Q: What does GGA-PBE give for Hf<sub>2</sub>SrBaO<sub>6</sub> (P4/mmm) (+2% biaxial strain in the (001) plane, other dimensions held)?
A: The effective mass of electrons is 0.50 m_e.

Task: estimate the GFN1-xTB (tight binding) result for MoWSe<sub>4</sub> (Pmmn) (remark: doubtful).
Answer: effective mass of electrons 0.78 m_e

Q: What does GGA-PBEsol give for Ti<sub>3</sub>Sr<sub>2</sub>BaO<sub>9</sub> (P-3m1) (-0.5% biaxial strain in the (0001) plane)?
A: The effective mass of electrons is 0.55 m_e.

Q: What does DFT-LDA give for AlInSeTe (P3m1) (+1.6% biaxial strain in the (0001) plane) (remark: doubtful: the gap is so narrow that the bands may be inverted)?
A: The effective mass of electrons is 0.08 m_e.

Task: estimate the GGA-PBEsol result for Li<sub>3</sub>Na<sub>2</sub>F<sub>5</sub> (I4/mmm) (-3% biaxial strain in the (001) plane).
Answer: effective mass of electrons 0.81 m_e

Q: What does r²SCAN give for AlGaS<sub>3</sub> (Cc) (-0.75% biaxial strain in the (001) plane)?
A: The effective mass of electrons is 0.38 m_e.

Task: estimate the GLLB-SC result for Ga<sub>2</sub>InN<sub>3</sub> (P3m1) (+3% biaxial strain in the (0001) plane, other dimensions held).
Answer: effective mass of electrons 0.11 m_e

Task: estimate the PBE+D3(BJ) result for AlB<sub>3</sub>N<sub>3</sub>P (Pmm2).
Answer: effective mass of electrons 0.48 m_e

Task: estimate the GGA-PBE result for MoWO<sub>6</sub> (Cmm2) (remark: doubtful).
Answer: effective mass of electrons 0.43 m_e

Q: What does GGA-PBE give for rock-salt TlBr?
A: The effective mass of electrons is 0.34 m_e.
As measured, TlBr (cubic, Pm-3m) has an electron mass of 0.5 m_e (polaron).

Q: What does GGA-PBE give for Al<sub>3</sub>InP<sub>4</sub> (P3m1)?
A: The effective mass of electrons is 0.39 m_e.

Task: estimate the GGA-PBEsol result for spinel Al<sub>2</sub>CdO<sub>4</sub> (+1.6% uniaxial strain along [001], other dimensions held).
Answer: effective mass of electrons 0.29 m_e